Task: estimate the SevenNet-l3i5 (machine-learned potential) result for hexagonal ordered PrCuGe$_{0.5}$Sn$_{0.5}$ (#187).
Answer: cell volume per atom 22.8 Å3/atom

Task: estimate the PET-MAD-S 1.6 (machine-learned potential) result for RbGaF4 (P4/mmm) (remark: without LO-TO splitting).
Answer: highest optical phonon frequency at Γ 567 1/cm

Task: estimate the MACE-MPA-0 (machine-learned potential) result for cubic MgMn$_{4}$Sn (#216).
Answer: single-crystal elastic constant C11 90.47 GPa, single-crystal elastic constant C12 32.27 GPa and single-crystal elastic constant C44 -14.53 GPa

Task: estimate the DFT (PBEsol) result for triclinic MgSb$_{4}$O$_{8}$ (#2) (cell parameters taken from MgBi$_{4}$O$_{8}$).
Answer: minimum optical phonon frequency ω$_{min}$ at the Γ point (imaginary modes negative) -145.5 1/cm